Simulation summary

[AM05] tetragonal TaIr3Al2 [P4/mmm]: calculated band gap = 0.0 eV
[mBJ] NaSr2LaS4 [P2/m]: calculated band gap = 2.8 eV
[DFT (PBEsol)] rhombohedral LaSeF [R-3m]: lowest optical phonon at the zone centre (negative if imaginary) = 24.22 cm⁻¹, mean electronic relative permittivity = 5.422, long-wavelength refractive index (mean over directions) = 2.328, birefringence (extraordinary less ordinary index) = 0.056
[hybrid DFT (HSE06)] W2VC2Si [Cm] (remark: doubtful: it includes the strain energy of another functional's geometry): energy of formation = 0.1 eV/atom